crystal & system & theory & remark & result \\
\hline
tetragonal (P42/nmc) ZrO2 with Dy on 6.25% of the cation sites and compensating vacancies on 1.56% of the O sites & stress-free, one quasi-random Zr30Dy2O63 cell & r2SCAN+rVV10 & - & V per cation 33.73 Å^3 \\
unsupported ultrathin film of rutile-phase TiO$_{2}$ (P42/mnm) consisting of 6 cation planes parallel to (101) & 2×1 supercell, 3 H$_{2}$O adsorbed on each surface per 50 Å² cell & LDA on r2SCAN+rVV10 geometries & not checked against measurements; these methods wrongly put other TiO2 phases below rutile & total energy minus the energies of bulk rutile (P42/mnm) and isolated H$_{2}$O at 0 K -76.6 meV per cation \\
single ruthenium adatom on Ta(110) whose surface layer is a quarter Sb & - & RPBE & the same calculation in r2SCAN+rVV10 missed its lab check on metal adatoms; probably depends on the cell's size; the added element's arrangement is assumed & E$_{ads}$ (vs. isolated atom, negative = bound) -5.931 eV \\
monoclinic ZrO$_{2}$ & Re substituting for Zr, M$_{tot}$ = 2 μ_B at q = +1, M$_{tot}$ = 3 μ_B at q = 0 & DFT-r2SCAN & a lower electronic state was found; such values missed their lab check & relaxation energy in charge state +1, from the equilibrium geometry of charge state 0 1.30 eV; Huang–Rhys factor in charge state +1, starting from the geometry of charge state 0 34; effective harmonic phonon energy of the q = +1 potential energy curve in the +1/0 configuration coordinate diagram 33 meV; relaxation energy in charge state 0, from the equilibrium geometry of charge state +1 1.45 eV; Huang–Rhys factor in charge state 0, starting from the geometry of charge state +1 53; effective harmonic phonon energy of the q = 0 potential energy curve in the +1/0 configuration coordinate diagram 24 meV \\
CH3N(C)CH2CH2N(CH3)CH3 adsorbed on Al/Ni-terminated NiAl(110) & - & r2SCAN+rVV10//rev-vdW-DF2 & the same calculation in rev-vdW-DF2 missed its lab check & formation energy taking CH$_{4}$(g), NH$_{3}$(g) and H$_{2}$(g) as reference states 6.44 eV \\
CCHO on Ir(211) & - & rev-vdW-DF2 & this method missed its lab check & formation energy taking CH$_{4}$(g), H$_{2}$O(g) and H$_{2}$(g) as reference states 2.06 eV \\
gaseous Mo(PF3)4 & name: tetrakis(trifluorophosphine)molybdenum & binary-encounter-Bethe (BEB) theory on Hartree-Fock orbitals with an ωB97M-V threshold & not checked against measurements; Hartree-Fock's electronic state may differ from DFT's & total electron ionization (EI) cross-section maximum 24.5 Å²; electron energy E$_{max}$ at peak ionization cross section 107 eV \\
perovskite CaTiO3 with 1 N for O and 1 F for O in 8 formula units & lowest arrangement found, stress-free, space group P1, pseudocubic axes a ≤ b ≤ c & DFT-PBEsol & not checked against measurements; functionals disagree on how polar it is; includes local shifts around the defects & average polar shift of Ti in the a direction 0.017 Å; site-averaged Ti polar displacement δ$_{b}$ 0.012 Å; average polar shift of Ti in the c direction 0.050 Å \\
anatase TiO$_{2}$ co-doped with 4 Mg and 8 Ta on Ti sites per 12 formula units & lowest-energy config. found, stress = 0, SG P$\bar{1}$, ideal anatase axes, a ≤ b & PBEsol on r2SCAN+rVV10 geometries & not checked against measurements & mean Ta Born charge Z* parallel to a 6.26 e; mean Born charge of tantalum in the b direction 6.88 e; average Born effective charge of Ta along the c axis 5.65 e; mean Mg Born charge Z* parallel to a 2.46 e; mean Born charge of magnesium in the b direction 2.15 e; average Born effective charge of Mg along the c axis 2.43 e \\
clean C54-TiSi$_{2}$(001) surface & full inhibitor layer of acetic acid (bound by AcOH → C2H3O2* + H*), 1.57 nm² supercell, coverage of 3.2 molecules/nm² & rev-vdW-DF2//r2SCAN+rVV10 & r2SCAN+rVV10 missed its lab check on layers' densities and losses; the slab has a lower form & mean per-molecule reaction energy (ΔE) -2.21 eV; reaction energy of re-inserting the least stable molecule into the layer -2.20 eV \\
reaction of HCl with GeCl$_{2}$(OH)(OGeH$_{3}$) in water to give GeH$_{3}$(OH) and GeCl$_{3}$(OH) & non-ionized species at 1 mol·L⁻¹ in pure water, solvent not modeled explicitly & PBE0-D3(BJ)/SMD//B3LYP-D4 & checked against only a few measurements & Gibbs free energy of reaction at 25 °C -23.9 kJ mol⁻¹ \\
dissociative electron attachment to gas-phase VOCl$_{3}$ yielding Cl⁻ and VOCl$_{2}$ & - & CCSD(T)//ωB97X-D3(BJ) & not checked against measurements; some of this molecule's thresholds have a large triples correction & thermochemical reaction threshold ΔE(0 K) -0.05 eV \\
gaseous AlCl2(NH3) & name: amminedichloroaluminium & ωB97M-V without VV10//ωB97X-D3(BJ) & not checked against measurements & mean static electronic polarisability 11.6 Å^3 \\
gas-phase reaction RhCp(C2H4)2 → Rh(C2H4)2 + Cp & - & PBE0-D3(BJ) & not checked against measurements & BDE_298 330.2 kJ mol⁻¹; reaction entropy ΔS$_{r}$ (298 K, 1 bar) 197 J/(mol K) \\
a-In–Ga–Zn–O with cation ratio In:Ga:Zn = 4:1:1 & In atom (neighbours O at 2.10, 2.12, 2.17, 2.18, 2.18 and 2.35 Å; nearest metal In at 3.03 Å), non-defective cell, melt-quench realization 3 & DFT-r2SCAN & not checked against measurements; a learned potential made the glass & initial-state ΔBE(In 1s) vs. the In mean in the defect-free film -0.09 eV \\
RhAl film grown by thermal ALD from successive RhCl3, Al(CH3)3 and H2 exposures, in that order, on Al/Rh-terminated RhAl(110) & doses: 10 Pa for 2 s then 100 Pa for 10 s then 100 Pa for 10 s, with 5 s purges & a mean-field microkinetic model on optB88-vdW//rev-vdW-DF2 (worse than guessing on published processes) & this model missed its lab check; growth from the precursor alone may be false; saturation is unsure, as dense layers rebuild the surface; self-limited growth, off the film's composition & net Al GPC at 200 °C 0.84 atoms/nm²; net Rh GPC at 200 °C 6.2 atoms/nm² \\